1. Ba8RhPdPt2 (space group Cmmm): r²SCAN hyperbolic spectral bandwidth Δ(ħω) 0.00 eV, mean imaginary dielectric constant ε₂ due to interband transitions at wavelengths of 800 to 2500 nm 20
2. C36H26Cl2N2O8 (space group P-1): r2SCAN+rVV10 N 2p PDOS per atom integrated over occupied states 3.4, band center ε_2p − E_VBM of occupied N states -6.66 eV, Cl 3p PDOS per atom integrated over occupied states 5.1, band center ε_3p − E_VBM of occupied Cl states -3.31 eV